DFT results

We ran PBE+D3(BJ) on neutral interstitial O (O<sub>i</sub>) in tetragonal La<sub>2</sub>BiO<sub>2</sub> (I4/mmm, no. 139) (25-atom cell) and found that its density of states N(E) averaged over approximately E<sub>F</sub> ± 0.4 eV is 0.135 states/eV per atom.
We ran r2SCAN on Mn substituting for Cr (Mn<sub>Cr</sub>) in MnP-type chromium phosphide (Pnma, no. 62) (1 in 16) and found that its density of states N(E) averaged over approximately E<sub>F</sub> ± 0.4 eV is 0.810 states/eV per atom.
We ran LDA on WAsI (Pm) and found that its density of states N(E) averaged over approximately E<sub>F</sub> ± 0.4 eV is 0.508 states/eV per atom.
When Pb substituting for Sb (Pb<sub>Sb</sub>) in trigonal Bi<sub>2</sub>SbSe<sub>3</sub> (P-3m1, no. 164) (1 in 4) is calculated with PBEsol, the density of states N(E) averaged over approximately E<sub>F</sub> ± 0.4 eV is 0.499 states/eV per atom.
When a neutral N vacancy (next to 2 Hf and 4 Zr) in HfZr3N4 (P-1) (32-atom cell) is calculated with TPSS, the density of states N(E) averaged over approximately E<sub>F</sub> ± 0.4 eV is 0.321 states/eV per atom.
We ran LDA on a neutral As-on-In antisite in InGa2AsSb2 (P3m1) (24-atom cell) and found that its density of states N(E) averaged over approximately E<sub>F</sub> ± 0.4 eV is 0.162 states/eV per atom.
When CoRuSi4 (P4/mmm) is calculated with PBEsol, the density of states N(E) averaged over approximately E<sub>F</sub> ± 0.4 eV is 0.404 states/eV per atom.
We ran r²SCAN+D3(BJ) on bcc magnesium and found that its density of states N(E) averaged over approximately E<sub>F</sub> ± 0.4 eV is 0.393 states/eV per atom, its G<sub>VRH</sub> is 13.19 GPa, its VRH Young's modulus is 35.73 GPa, its elastic modulus C<sub>11</sub> is 42.31 GPa, its elastic modulus C<sub>12</sub> is 40.15 GPa and its elastic modulus C<sub>44</sub> is 38.94 GPa. When Mg (P63/mmc) is measured, the shear modulus is 17 GPa (approximate engineering value). When Mg (hexagonal, P63/mmc) is measured, the Young's modulus is 45 GPa.
When trigonal Ge<sub>3</sub>Sn (P3m1, no. 156) is calculated with r2SCAN (remark: doubtful), the density of states N(E) averaged over approximately E<sub>F</sub> ± 0.4 eV is 0.127 states/eV per atom.
When As substituting for Si in Pd2Ni2SiGe3 (Pm) (1 in 4) is calculated with PBEsol, the density of states N(E) averaged over approximately E<sub>F</sub> ± 0.4 eV is 0.342 states/eV per atom.
We ran PBE on Au substituting for Ni (Au<sub>Ni</sub>) (site 1 of 4) in monoclinic Co<sub>2</sub>Ni<sub>2</sub>SiGe (Pm, no. 6) (12.5% Au) and found that its density of states N(E) averaged over approximately E<sub>F</sub> ± 0.4 eV is 0.763 states/eV per atom, its spin polarisation near the Fermi level is -14.85 %, its M<sub>tot</sub> per cell is 2.056 μB and its largest local spin magnetic moment μ<sub>spin</sub> is 0.486 μB.
When trigonal Ta<sub>3</sub>Nb<sub>3</sub>C<sub>2</sub>N (P3, no. 143) is calculated with r2SCAN, the density of states N(E) averaged over approximately E<sub>F</sub> ± 0.4 eV is 0.341 states/eV per atom.